Computed values

| crystal | space group | case | functional | calculated band gap [eV] |
|---|---|---|---|---|
| HgMg$_{5}$S$_{2}$Te$_{4}$ | P3m1 | - | HISS | 1.84 |
| Cd$_{2}$Zn | Fm-3m | - | HSE06 hybrid DFT | 0.00 |
| In$_{3}$RuMg$_{2}$ | R-3m | - | r²SCAN+rVV10 | 0.00 |
| Sn$_{2}$P$_{2}$Te$_{5}$ | P-3m1 | same cell size and shape as Ge$_{2}$P$_{2}$Te$_{5}$ | sX-LDA | 0.00 |